DFT results

r2SCAN predicts that KPO3 [Pbcm] has a formation enthalpy of -2.42 eV/atom. Experimentally, KPO3 (monoclinic, P21/c) has a formation enthalpy of -1246 kJ/mol.

r2SCAN+rVV10 gives K2PtCl6-type RhCs2Cl6 a formation enthalpy of -1.57 eV/atom.

r2SCAN gives CaH3N [Pmmn] a formation enthalpy of -0.62 eV/atom.

HSE06 gives YLuNa2O4 [C2/c] a formation enthalpy of -2.89 eV/atom.

r2SCAN predicts that HgZr2S [R-3m] has a formation enthalpy of -0.98 eV/atom.

r2SCAN gives TcTiRa2O6 [Amm2] a formation enthalpy of -2.79 eV/atom.

r2SCAN predicts that CrF4 [I4_1md] has a formation enthalpy of -2.69 eV/atom. Experimentally, CrF4 (phase not stated) has a formation enthalpy of -298 kcal/mol (298 K).

r2SCAN+U gives V2Co2MgO8 [C2/m] a formation enthalpy of -2.19 eV/atom.

HSE06 predicts that CdBe4SrAs4 [P-3m1] has a formation enthalpy of -0.40 eV/atom.

r2SCAN+rVV10 gives 6R-TaS2 [R3m] a formation enthalpy of -1.20 eV/atom. As measured, TaS2 (phase not stated) has a formation enthalpy of -354 kJ/mol (298.15 K).

PBE predicts that Pt2LuSb [P6_3/mmc] has a formation enthalpy of -0.89 eV/atom.

PBE predicts that Na2BeF4 [Fddd] has a formation enthalpy of -3.00 eV/atom.